First-principles data

With SevenNet-0+D3(BJ) (machine-learned potential), we obtain for Mg2C (Fm-3m) (+3% biaxial strain in the (001) plane) an energy relative to the unstrained structure of 22.07 meV per atom and a ⟨σ∥⟩ (tension positive) of 8.715 GPa.

With DFT-HSE06, we obtain for La2Rh3Ni (R-3m, #166) an elastic constant C33 of 219.3 GPa, an elastic constant C44 of 33.49 GPa, a ν (Hill average) of 0.363, a longitudinal sound speed in the polycrystalline material of 4.392 km s⁻¹, a polycrystalline transverse sound velocity of 2.035 km s⁻¹ and a Debye temperature ΘD from the average sound velocity of 261.1 K.

With DFT-r2SCAN, we obtain for La3P2Te (Immm, #71) a mean density of states in a window of roughly ±0.2 eV centred on EF of 0.322 states/eV per atom.

Calculations on TiNbNi2Zn2 (P-3m1, #164) with DFT-r2SCAN yield an E_f of -0.3 eV atom⁻¹.

Calculations on Na3AuSe2 (R-3c, #167) with BLYP yield a calculated min. direct gap of 2.557 eV.

Calculations on MgRh2In (Fm-3m) with DFT-PBEsol yield a dimensionless electron–phonon coupling λel-ph of 0.090 and a 300 K electron mean free path of 33.81 nm.

With DFT-r2SCAN, we obtain for MgCdSi2Sb3P (P1, #1) a V/N of 28 Å3/atom.

With DFT-PBEsol, we obtain for Sc3Zn2Cd (P4/mmm) an E_f of -0.4 eV atom⁻¹.